First-principles data

We ran transition-state theory on HSE06-D3(BJ)//r2SCAN+rVV10 on the reaction Ru(C6H6)(chd·H)* + H2 → RuH(C6H6)(chd·H)* + H* (with that H on an atom that held the fragment, and then RuC12H16 leaves to the gas) on amorphous SiO2 with 4.1 OH per nm², carrying the product of O-H* + Ru(C6H6)(chd) → O-Ru(C6H6)(chd·H)* (1.45 nm² cell, gas at 10 Pa) (remark: not checked against measurements; one patch of a glass that a learned potential made; the precursor's own reaction is doubtful; the reference surface relaxed to a lower form; the slab has a lower form; with estimated vibrations) and found that its Arrhenius-form activation energy for release of the gaseous product from the surface at 250 °C is 1.40 eV and its common logarithm of k_des in s⁻¹ for the volatile product at 250 °C is 5.6.
We ran transition-state theory on rev-vdW-DF2//r2SCAN+rVV10 on the reaction O-H* + Hf(MeCp)2Me2 → O-Hf(MeCp)2Me* + CH4 (Hf(MeCp)2Me2 = dimethylbis(methylcyclopentadienyl)hafnium) on β-Si3N4(0001) with 6.0 OH and 6.0 NH per nm² (1.50 nm² cell, gas at 10 Pa) (remark: not checked against measurements; the slab has a lower form) and found that its Arrhenius-form activation energy for release of the gaseous product from the surface at 250 °C is 0.03 eV and its common logarithm of k_des in s⁻¹ for the volatile product at 250 °C is 12.5.